First-principles data

When an In atom (bonded to 6 O at 2.13 to 2.29 Å) in In2O3 in the amorphous state (no defects, quench #7) is calculated with HSE06 on r2SCAN geometries (remark: such values missed their lab check, which had only other elements; a learned potential made the glass), the ¹¹⁵In quadrupole coupling C_Q (eQV_zz/h) is 175 MHz. When an In atom (bonded to 6 O; 3.47 Å from the defect) at an O vacancy holding two H (charge 0; as two H on metals; the missing O was bonded to 3 In; nearest metals In at 2.0 Å, In at 2.3 Å, In at 2.5 Å, Zn at 2.9 Å and In at 3.4 Å) in a-InZnO (In:Zn = 5:1) is calculated with HSE06 on r2SCAN geometries (remark: such values missed their lab check, which had only other elements; a learned potential made the glass), the ¹¹⁵In quadrupole coupling C_Q (eQV_zz/h) is 194 MHz. We ran DFT-r2SCAN on an In atom (bonded to 6 O; 2.82 Å from the defect) at interstitial H (charge +1; as a hydroxyl; nearest metals In at 2.5 Å, In at 2.7 Å, In at 2.7 Å, In at 2.8 Å and In at 2.9 Å) in amorphous In-Ga oxide (In:Ga = 2:1) (remark: such values missed their lab check, which had only other elements; a learned potential made the glass) and found that its ¹¹⁵In quadrupole coupling C_Q (eQV_zz/h) is 202 MHz and its η (EFG) is 0.09. When an In atom (bonded to 5 O; 3.19 Å from the defect) at interstitial H (charge -1; as a hydroxyl; nearest metals Zn at 2.5 Å, Zn at 2.7 Å, In at 2.8 Å, Zn at 2.8 Å and In at 3.1 Å) in a-InZnO (In:Zn = 1:2) is calculated with DFT-r2SCAN (remark: such values missed their lab check, which had only other elements; a learned potential made the glass; it may ionize in a larger cell; metals trap two of the electrons, and in HSE06 such forms are almost never as stable as charge +1; includes a lasting rearrangement of the glass), the ¹¹⁵In quadrupole coupling C_Q (eQV_zz/h) is 181 MHz and the η (EFG) is 0.45. When an In atom (bonded to 5 O at 2.07 to 2.39 Å) in a-InZnO (In:Zn = 2:1) (no defects, quench #5) is calculated with HSE06 on r2SCAN geometries (remark: such values missed their lab check, which had only other elements; a learned potential made the glass), the ¹¹⁵In quadrupole coupling C_Q (eQV_zz/h) is 153 MHz. When an In atom (bonded to 5 O; to 6 O without the defect; 3.99 Å from the defect) at an O vacancy holding one H (charge -1; as H on metal; the missing O was bonded to 1 In and 2 Ga; nearest metals Ga at 1.7 Å, In at 2.0 Å, Ga at 3.0 Å, Ga at 3.5 Å and Ga at 3.5 Å) in amorphous In-Ga oxide (In:Ga = 1:1) is calculated with DFT-r2SCAN (remark: such values missed their lab check, which had only other elements; a learned potential made the glass; it may ionize in a larger cell; metals trap two of the electrons, and in HSE06 such forms are almost never as stable as charge +1; includes a lasting rearrangement of the glass), the ¹¹⁵In quadrupole coupling C_Q (eQV_zz/h) is 291 MHz and the η (EFG) is 0.22. When an In atom (bonded to 5 O at 2.06 to 2.27 Å) in amorphous In-Ga-Zn-O (In:Ga:Zn = 2:3:1) (no defects, quench #6) is calculated with HSE06 on r2SCAN geometries (remark: such values missed their lab check, which had only other elements; a learned potential made the glass), the ¹¹⁵In quadrupole coupling C_Q (eQV_zz/h) is -237 MHz. When an In atom (bonded to 5 O at 2.04 to 2.32 Å) in amorphous In-Ga-Zn-O (In:Ga:Zn = 10:1:1) (no defects, quench #6) is calculated with DFT-r2SCAN (remark: such values missed their lab check, which had only other elements; a learned potential made the glass), the ¹¹⁵In quadrupole coupling C_Q (eQV_zz/h) is -196 MHz and the η (EFG) is 0.77. We ran DFT-r2SCAN on an In atom (bonded to 6 O at 2.08 to 2.32 Å) (the 3rd highest in coupling of 3 such) in amorphous In-Ga-Zn-O (In:Ga:Zn = 3:1:1) (no defects, quench #5) (remark: such values missed their lab check, which had only other elements; a learned potential made the glass) and found that its ¹¹⁵In quadrupole coupling C_Q (eQV_zz/h) is -271 MHz and its η (EFG) is 0.78. When an In atom (bonded to 6 O; 3.74 Å from the defect) at an O vacancy holding two H (charge 0; as two H on metals; the missing O was bonded to 1 In and 2 Zn; nearest metals Zn at 1.9 Å, In at 2.1 Å, Zn at 2.1 Å, Zn at 2.8 Å and Zn at 3.0 Å) in amorphous In-Ga-Zn-O (In:Ga:Zn = 5:1:6) is calculated with HSE06 on r2SCAN geometries (remark: such values missed their lab check, which had only other elements; a learned potential made the glass; includes a lasting rearrangement of the glass), the ¹¹⁵In quadrupole coupling C_Q (eQV_zz/h) is 127 MHz. When an In atom (bonded to 6 O; 3.46 Å from the defect) at interstitial H (charge -1; as H on metal; nearest metals In at 1.7 Å, In at 2.0 Å, In at 3.0 Å, In at 3.3 Å and In at 3.4 Å) in a-InGaO (In:Ga = 3:1) is calculated with DFT-r2SCAN (remark: such values missed their lab check, which had only other elements; a learned potential made the glass; usually not the lowest form at this charge), the ¹¹⁵In quadrupole coupling C_Q (eQV_zz/h) is 226 MHz and the η (EFG) is 0.37. When an In atom (bonded to 6 O at 2.12 to 2.22 Å) in amorphous In-Ga-Zn oxide (In:Ga:Zn = 3:2:1) (defect-free, quenched sample 6) is calculated with DFT-r2SCAN (remark: such values missed their lab check, which had only other elements; a learned potential made the glass), the ¹¹⁵In quadrupole coupling C_Q (eQV_zz/h) is -82 MHz and the η (EFG) is 0.84. When an In atom (bonded to 6 O at 2.11 to 2.44 Å) in a-InZnO (In:Zn = 1:5) (no defects, quench #5) is calculated with DFT-r2SCAN (remark: such values missed their lab check, which had only other elements; a learned potential made the glass), the ¹¹⁵In quadrupole coupling C_Q (eQV_zz/h) is 117 MHz and the η (EFG) is 0.20. We ran LAK on r2SCAN geometries on an In atom (with a share of the trapped electrons; neighbours O at 2.13, 2.20, 2.24, 2.25 and 2.36 Å; nearest metal Ga at 2.97 Å; 2.1 Å from the defect) at an O vacancy with one H 2.4 Å away (charge -1; as H on metal; the missing O was bonded to 3 In and 1 Ga; the metals nearest to the vacant site are Ga at 1.4 Å, In at 1.9 Å, In at 2.1 Å, In at 2.5 Å and Ga at 3.4 Å) in amorphous InGaZnO4 (remark: such values missed their lab check, which had only other elements; a learned potential made the glass; it may ionize in a larger cell; metals trap two of the electrons, and in HSE06 such forms are almost never as stable as charge +1) and found that its ¹¹⁵In quadrupole coupling C_Q (eQV_zz/h) is 155 MHz and its η (EFG) is 0.74. We ran LAK on r2SCAN geometries on an In atom (bonded to 6 O; 3.89 Å from the defect) at an O vacancy holding one H (charge +1; as H on metal; the missing O was bonded to 2 In and 2 Zn; nearest metals Zn at 1.9 Å, Zn at 2.0 Å, In at 2.2 Å, In at 2.4 Å and Ga at 3.3 Å) in amorphous In-Ga-Zn-O (In:Ga:Zn = 5:1:3) (remark: such values missed their lab check, which had only other elements; a learned potential made the glass) and found that its ¹¹⁵In quadrupole coupling C_Q (eQV_zz/h) is 100 MHz. We ran HSE06 on r2SCAN geometries on an In atom (bonded to 6 O at 2.09 to 2.45 Å) in amorphous In-Ga-Zn oxide (In:Ga:Zn = 4:1:1) (defect-free, quenched sample 5) (remark: such values missed their lab check, which had only other elements; a learned potential made the glass) and found that its ¹¹⁵In quadrupole coupling C_Q (eQV_zz/h) is -221 MHz.